Simulation summary

Experimentally, CuInSe2 (I-42d) has a formation enthalpy of -200 kJ/mol. With SG4, we obtain for chalcopyrite CuInSe2 (space group I-42d) an E_form of -0.38 eV/atom. Calculations on KSrSb (space group F-43m) with PBEsol yield an atomic volume of 41.1 Å³ per atom. Calculations on TiCo2Pt (space group P4/mmm) ((001) in-plane biaxial strain of -1.5%) with PBEsol (remark: doubtful: the cell isn't fully relaxed; without LO-TO splitting) yield a maximum zone-center phonon frequency (no LO-TO splitting) of 268 cm-1. Calculations on phi-AgIn2 (space group I4/mcm) (-1% biaxial strain in the (001) plane) with TASK yield a density of electronic states g(E) within roughly 0.2 eV on either side of the Fermi level of 0.341 states/eV per atom. With HSE06, we obtain for IrSb3 (space group Im-3) ((111) in-plane biaxial strain of -0.8%) a theoretical smallest direct gap of 0.727 eV. With PBEsol, we obtain for SrAl2Y (space group Fm-3m) a Debye temperature from elastic constants of 319.6 K. With r²SCAN, we obtain for CdHgZn2S4 (space group Amm2) (remark: without LO-TO splitting) a maximum zone-center phonon frequency (no LO-TO splitting) of 315 cm-1. With PBEsol+U, we obtain for LaMnBiO6 (space group P312) (remark: not the ground state; doubtful) a direction-averaged hole mass m_h (harmonic mean) of 2.582 m0. With PET-OMat-S (machine-learned potential), we obtain for La2Rh3Ge (space group R-3m) ((0001) in-plane biaxial strain of -3%) an elastic strain energy of 18.30 meV atom⁻¹ and a direction-averaged in-plane stress σ_ip (positive for tension) of -5.455 GPa. Calculations on La2Sc2Si2N (space group I4/mmm) with PET-MAD-S 1.6 (machine-learned potential) yield a bulk modulus of 70 GPa. With HSE06, we obtain for fluorite-type BaBr2 (space group Fm-3m) (remark: without LO-TO splitting) a maximum zone-center phonon frequency (no LO-TO splitting) of 101 cm-1. Calculations on ordered MgSe0.5Te0.5 (space group R-3m) with r2SCAN0 yield a theoretical smallest direct gap of 3.165 eV. Calculations on ordered Sn0.25Si0.25Ge0.5 (space group C2/m) with PBEsol yield an atomic volume of 24.7 Å³ per atom. With r²SCAN, we obtain for Ba4H4AtCl3 (space group I4mm) a total (electronic + ionic) dielectric constant of 10.9. With r²SCAN, we obtain for CsCN (space group Pmmn) a Γ-point frequency of the computational cell's topmost phonon branch of 2133 cm-1. With PBEsol, we obtain for VCr2W3Pt6 (space group C2/m) an average bond length from V to its 12 closest atoms of 2.721 Å and an average bond length from Cr to its 12 closest atoms of 2.737 Å.